At the HISS level, a vacant Hf site in HfSiO4 (hafnium(IV) silicate) (I4_1/amd, #141) (net spin 1 μB at charge -1 and 0 μB at charge -2) (remark: one charge is never the lowest (negative U); this method missed its lab check) shows a transition level above valence band (-1/-2) of 2.22 eV and a transition level below conduction band (-1/-2) of 5.99 eV.

At the HSE06 at r²SCAN's lattice level, C on Si's site next to O on N's site in beta-Si3N4 (P63/m) (charge 0, Cs symmetry) shows a mean distance from C to 3 N neighbours (for the defect's C) of 1.455 Å and a mean distance from O to 2 Si neighbours (for the defect's O) of 1.637 Å.

At the PBE0-D3(BJ) level, gaseous MoO2Cl2(OH2) shows a shortest Mo-O distance (centre to ligand) of 1.657 Å, a longest Mo-O distance (centre to ligand) of 2.439 Å, a Mo-Cl distance (centre to ligand) of 2.296 Å, an intrinsic atomic orbital charge on the central Mo of 1.59 e and a Bader charge on the central Mo of 2.53 e.

At the DD-r²SCAN level, Ga replacing Si in alpha-quartz silicon(IV) oxide (net spin 1 μB at charge 0 and 0 μB at charge -1) shows a transition level above valence band (0/-1) of 3.17 eV and a transition level below conduction band (0/-1) of 7.41 eV.